With BEEF-vdW, we obtain for monoclinic Zn3Hg3Se4Te2 (No. 8) (remark: doubtful: it includes the strain energy of another functional's geometry) a formation energy of -0.30 eV atom⁻¹.

Calculations on InGaAl8As8Sb2 (C2) with DFT-r2SCAN yield a formation energy of -0.50 eV atom⁻¹.

Calculations on orthorhombic Ca4Ag2CN (No. 38) with vdW-DF3-opt2 (remark: doubtful: it includes the strain energy of another functional's geometry) yield a formation energy of -0.31 eV atom⁻¹.

With DFT-HSE06, we obtain for monoclinic Cs2Li3I5 (No. 12) a formation energy of -1.55 eV atom⁻¹.

With PET-MAD-S 1.6 (machine-learned potential), we obtain for trigonal Hg2ZnSTe2 (No. 156) a formation energy of -0.35 eV atom⁻¹.

Calculations on monoclinic In5P3Sb2 (No. 5) with optPBE-vdW (remark: doubtful: it includes the strain energy of another functional's geometry) yield a formation energy of -0.14 eV atom⁻¹.

Calculations on tetragonal Pd5AgZn4 (No. 123) with DFT-PBEsol yield a formation energy of -0.49 eV atom⁻¹.

With DFT-r2SCAN, we obtain for tetragonal TiTa2Mo3 (No. 123) a formation energy of -0.12 eV atom⁻¹.

Calculations on Ba2Au6Ge3 (P-62m) with PET-OMAD-S (machine-learned potential) yield a formation energy of -0.44 eV atom⁻¹.

With MACE-MPA-0 (machine-learned potential), we obtain for tetragonal Ni4Cu3 (No. 139) a formation energy of 0.01 eV atom⁻¹.

With PET-OMat-S (machine-learned potential), we obtain for trigonal KNaTeBr6 (No. 149) a formation energy of -1.11 eV atom⁻¹.

Calculations on triclinic InSb2Se (No. 2) with DFT-PBEsol yield a formation energy of -0.16 eV atom⁻¹.